{"formula": "α-cristobalite SiO₂ (101) with silanol number αOH = 4.9 nm⁻² (single silanols)", "case": "N atom (in Cl4H2NSi2; bonded to 2 H and Si; accepting an H bond from O, donating an H bond to O) of the adsorbed product of the step O-Si(SiCl3)Cl2* + NH3 → O-Si(SiCl3)Cl(NH2)* + HCl (earlier: Si2Cl6 binds at O-H and loses Cl as HCl; SiCl3 = trichlorosilyl), adsorbed at an areal density of 0.61/nm²", "xc": "r²SCAN ΔSCF on r²SCAN+rVV10 geometries", "remark": "not checked against measurements; the product may have lower forms", "XPS chemical shift of N 1s vs. N bonded to 3 H in NH₃(g) [eV]": -0.60, "N 1s initial-state shift vs. N bound to 3 H in NH₃(g) [eV]": 1.38, "final-state component ΔE_final of the N 1s shift from N bonded to 3 H in NH₃ gas [eV]": -1.98}
{"formula": "beta-Si₃N₄", "case": "Si-site Zn, charge -2, atom: N with 2 Si at 1.65 Å and 1 Zn at 1.93 Å, 1.9 Å from the defect", "xc": "HSE06 ΔSCF on r²SCAN geometries", "remark": "such values missed their lab check", "N 1s binding energy shift with respect to the corresponding site in the pristine bulk [eV]": -2.52, "N 1s core-level shift with respect to the site-averaged pristine bulk value [eV]": -2.41}